Task: estimate the HSE result for orthorhombic potassium tetrachlorogallate in Pnma.
Answer: computed bandgap energy 6.03 eV

Task: estimate the HSE result for orthorhombic CsO7Rb2U2 in Cmcm.
Answer: computed bandgap energy 2.95 eV

Q: What does r²SCAN give for A15 Cr3Ge?
A: The computed bandgap energy is 0.00 eV.
When it is measured, the band gap is 0 eV (A15, a metal, no gap).

Q: What does r²SCAN+rVV10 give for monoclinic K2NpSe4Tl in P2/m?
A: The computed bandgap energy is 0.00 eV.

Q: What does HSE give for orthorhombic EuLu2O4 in Pnma?
A: The computed bandgap energy is 2.06 eV.

Task: estimate the r²SCAN result for RbMgPdF6 in Imma.
Answer: computed bandgap energy 1.16 eV

Task: estimate the r²SCAN result for rhombohedral CaF6Rh in R-3.
Answer: computed bandgap energy 0.37 eV

Task: estimate the r²SCAN result for rhombohedral Ba2Ga6PtRu in R-3m.
Answer: computed bandgap energy 0.00 eV

Task: estimate the HSE result for trigonal B2Mg4O25S6 in P-3.
Answer: computed bandgap energy 8.22 eV

Task: estimate the HSE result for monoclinic AlF6LiNa2 in P21/c.
Answer: computed bandgap energy 9.93 eV

Task: estimate the r²SCAN result for rhombohedral Ga7La3Ni2 in R-3m.
Answer: computed bandgap energy 0.00 eV

Q: What does HSE give for tetragonal AgCl5Fr2 in I4mm?
A: The computed bandgap energy is 1.02 eV.